Q: What does PET-MAD-S 1.6 (machine-learned potential) give for Nb₃MoCN₂ (Imm2, No. 44)?
A: The formation energy from the elements is -0.82 eV/atom.

Task: estimate the DFT-PBEsol result for HfGe₂ (Fddd, No. 70).
Answer: formation energy from the elements -0.54 eV/atom

Q: What does PET-MAD-S 1.6 (machine-learned potential) give for Pb₅C₄Ge (I-4m2, No. 119)?
A: The formation energy from the elements is 1.24 eV/atom.

Q: What does MACE-MPA-0 (machine-learned potential) give for TaNiGa (P-6m2, No. 187)?
A: The formation energy from the elements is -0.30 eV/atom.

Task: estimate the TPSS result for Hf3VAl2C2 (P3m1) (remark: doubtful: it includes the strain energy of another functional's geometry).
Answer: formation energy from the elements -0.66 eV/atom

Q: What does rev-vdW-DF2 give for GeSiC₃ (R-3m, No. 166)?
A: The formation energy from the elements is 0.47 eV/atom.

Q: What does DFT-r2SCAN give for LiYPtSn (F-43m, No. 216)?
A: The formation energy from the elements is -1.01 eV/atom.

Q: What does PET-OMAD-S (machine-learned potential) give for Zr3V2Zn (P4/mmm) (remark: not the ground state)?
A: The formation energy from the elements is 0.03 eV/atom.

Q: What does BLYP give for ScPdNiIn (F-43m, No. 216)?
A: The formation energy from the elements is -0.56 eV/atom.

Q: What does DFT-PBEsol give for Zr3ZnPtNiAl3 (P-6)?
A: The formation energy from the elements is -0.74 eV/atom.

Q: What does DFT-PBEsol give for Cs₂BeO₂ (I4/mmm, No. 139)?
A: The formation energy from the elements is -1.75 eV/atom.

Q: What does BEEF-vdW give for Sc₃S₂ (R-3m, No. 166)?
A: The formation energy from the elements is -1.52 eV/atom.